Simulation summary

r2SCAN, for the best-conducting or the mean polarisation gives beta-Ta (P42/mnm) an energy of the lowest plasmon for the best-conducting or the mean polarisation of 21.83 eV.

r2SCAN, for the best-conducting or the mean polarisation gives Al$_{28}$Si$_6$P$_{21}$ (P-4m2, No. 115) (wavelength: 555, thickness: 200) (remark: above a zero of ε1 at 0.77 eV that is too damped to count) an energy of the lowest plasmon for the best-conducting or the mean polarisation of 17.13 eV.

r2SCAN, for the best-conducting or the mean polarisation gives LuSnSe (P4/nmm, No. 129) (remark: above a zero of ε1 at 2.45 eV that is too damped to count) an energy of the lowest plasmon for the best-conducting or the mean polarisation of 16.47 eV.

r2SCAN, for the best-conducting or the mean polarisation gives Sc$_4$SbSeBr$_4$ (P-3m1, No. 164) (remark: above a zero of ε1 at 1.38 eV that is too damped to count) an energy of the lowest plasmon for the best-conducting or the mean polarisation of 10.57 eV.

r2SCAN, for the best-conducting or the mean polarisation gives NbTeSe$_4$ (P2$_1$/c, No. 14) (wavelength: 633, thickness: 10) (remark: above a zero of ε1 at 1.74 eV that is too damped to count) an energy of the lowest plasmon for the best-conducting or the mean polarisation of 19.30 eV.

r2SCAN, for the best-conducting or the mean polarisation gives Na$_3$PdC$_2$ (R-3m, No. 166) an energy of the lowest plasmon for the best-conducting or the mean polarisation of 1.64 eV.

r2SCAN, for the best-conducting or the mean polarisation predicts that Li$_2$Ga (Cmcm, No. 63) (remark: above a zero of ε1 at 1.53 eV that is too damped to count) has an energy of the lowest plasmon for the best-conducting or the mean polarisation of 12.16 eV.

r2SCAN, for the best-conducting or the mean polarisation predicts that MgCu2-type BaPd$_2$ (remark: above a zero of ε1 at 0.33 eV that is too damped to count) has an energy of the lowest plasmon for the best-conducting or the mean polarisation of 8.06 eV.

r2SCAN, for the best-conducting or the mean polarisation predicts that K$_2$Ta$_2$O$_5$ (P4$_2$/mmc, No. 131) has an energy of the lowest plasmon for the best-conducting or the mean polarisation of 2.21 eV.

r2SCAN, for the best-conducting or the mean polarisation predicts that CaMg$_4$HgSi (P4/mmm, No. 123) (remark: above a zero of ε1 at 0.93 eV that is too damped to count) has an energy of the lowest plasmon for the best-conducting or the mean polarisation of 11.74 eV.

r2SCAN+rVV10, for the best-conducting or the mean polarisation predicts that HfN2NaO2Sc2 (R-3m, No. 166) (remark: above a zero of ε1 at 1.58 eV that is too damped to count) has an energy of the lowest plasmon for the best-conducting or the mean polarisation of 2.31 eV.

r2SCAN, for the best-conducting or the mean polarisation predicts that ordered CaIn$_{1.2}$Al$_{1.8}$ (R-3m, No. 166) has an energy of the lowest plasmon for the best-conducting or the mean polarisation of 12.72 eV.